DFT results

Compound & Space group & Case & Theory & Remark & Result \\
\hline
PbSn$_{2}$Te$_{3}$ & Immm & - & AM05 & - & calculated gap between filled and empty levels 0.176 eV; calculated widest gap near the Fermi level 0.234 eV \\
WMo2Cr & F-43m & - & HSE06 & doubtful: a hybrid seldom loses a moment, so this one has probably kept a false state from its start & calculated gap between filled and empty levels 0.043 eV; largest spin moment on one atom 0.001 μB \\
CsTaP₂O₈ & C2/m, #12 & neutral cesium vacancy defect, calculated in a cell of 48 atoms & DD-RSH-CAM & - & calculated gap between filled and empty levels 0.000 eV; largest spin moment on one atom 0.176 μB \\
ordered In$_{0.5}$Ga$_{0.5}$P$_{0.125}$Sb$_{0.875}$ & Pm & - & r2SCAN+rVV10 & - & calculated gap between filled and empty levels 0.054 eV \\
Sn5Se4 & P21/c & neutral Sn vacancy (next to 3 Se and 3 Sn), 36-atom cell & rVV10 & - & calculated gap between filled and empty levels 0.000 eV \\
TiGaF$_{5}$ & C2/c & neutral point defect V$_{\mathrm{Ga}}$, 28-atom cell & GW (G0W0@r2SCAN) & - & calculated gap between filled and empty levels 4.005 eV \\
tetragonal rutile tin(IV) oxide & - & point defect Na$_{\mathrm{Sn}}$, 12.5% Na & HSE06 & - & calculated gap between filled and empty levels 0.280 eV; net spin moment of the cell 3 μB; largest spin moment on one atom 0.507 μB \\
double perovskite Ca$_{2}$FeOsO$_{6}$ & P2$_{1}$/c & neutral point defect Ca$_{\mathrm{Fe}}$, 40-atom cell & r2SCAN+rVV10 & doubtful: the moment doesn't fit the electron count, so bands are partly filled on this k-mesh & calculated gap between filled and empty levels 0.000 eV \\
Mn3Al8CdSi & Cm & far pair & HSE06 & doubtful: the moment doesn't fit the electron count, so bands are partly filled on this k-mesh & calculated gap between filled and empty levels 0.000 eV; net spin moment of the cell 13.17 μB; largest spin moment on one atom 2.970 μB \\
Sr3VSi2O8 & P-3m1 & As substituting for Si, 1 in 6 & DD-RSH-CAM & - & calculated gap between filled and empty levels 2.644 eV; net spin moment of the cell 8 μB; largest spin moment on one atom 2.326 μB \\
SnGe$_{8}$Si$_{3}$ & Pm & neutral point defect V$_{\mathrm{Si}}$ (site 3 of 3), 24-atom cell & HSE06 & - & calculated gap between filled and empty levels 0.000 eV \\
Ga4Al2P3As3 & Pm & neutral Ga-on-As antisite (site 2 of 3), 24-atom cell & PBEsol & - & calculated gap between filled and empty levels 0.000 eV \\
In$_{5}$AlSb$_{6}$ & P3m1 & point defect As$_{\mathrm{Sb}}$ (site 4 of 6), 1 in 18 & N12 & - & calculated gap between filled and empty levels 0.000 eV \\
Sn4Ge3Si3 & Cm & neutral Sn vacancy (next to 4 Ge), 30-atom cell & HSE06 & - & calculated gap between filled and empty levels 0.000 eV \\
MgCd$_{3}$Hg$_{2}$Te$_{6}$ & P3m1 & point defect Ag$_{\mathrm{Cd}}$ (site 1 of 3), 1 in 9 & HSE06 & - & calculated gap between filled and empty levels 0.000 eV \\
Zr$_{2}$Sn$_{3}$S$_{5}$Se$_{5}$ & P3m1 & point defect Br$_{\mathrm{S}}$ (site 3 of 5), 1 in 15 & PBE0-1/3 & - & calculated gap between filled and empty levels 0.000 eV \\